Simulation summary

With r2SCAN+rVV10, we obtain for the reaction Y-O + NH3 → Y-NH2 + H-O of one molecule with one Y-O bond in amorphous-phase Y2Si2O7 (molecule placed beside a representative 2.37 Å Y–O bond prior to reaction, attacked Y with 7 O neighbours, leaving O with 1 Si and 2 Y at 87°, 129° to the bond) (remark: a learned potential made the glass; other bonds change too) a distance between the attacked Y and the leaving O of 2.42 Å, a distance from the molecule-derived N to the attacked Y site of 2.54 Å, an interatomic distance between the reacting molecule's N and the migrating H of 1.03 Å and a d(O_leaving–H_transferred) of 1.88 Å.